Calculated properties

DFT-PBEsol run on Mo4NiGaS8 (F-43m) finished: density = 5.396 g/cm^3, average nearest-neighbor distance ⟨dNN⟩ = 2.222 Å, length of lattice vector a = 9.817 Å, average distance from the Mo site to its 6 nearest neighbors = 2.454 Å
DFT (r2SCAN) run on Mn6FeInO2 (Fm-3m), (001) biaxial strain, ε = -3.6% finished: density = 6.689 g/cm^3, average nearest-neighbor distance ⟨dNN⟩ = 2.167 Å, smallest first-neighbour distance of indium = 2.794 Å, longest In–neighbour distance in the first coordination sphere = 2.895 Å, (001) out-of-plane strain = 3.208 %
hybrid DFT (HSE06) run on GaSiSbN4 (R3) finished: density = 3.873 g/cm^3, average nearest-neighbor distance ⟨dNN⟩ = 1.744 Å, length of lattice vector a = 5.273 Å, c-axis length = 14.72 Å, average distance from the Ga site to its 3 nearest neighbors = 1.829 Å
DFT (r2SCAN) run on Al6NP3As2 (Pm) finished: density = 3.026 g/cm^3, average nearest-neighbor distance ⟨dNN⟩ = 2.226 Å, length of lattice vector a = 6.550 Å, lattice parameter b = 3.792 Å, c-axis length = 9.250 Å, conventional unit cell angle β = 90.53 °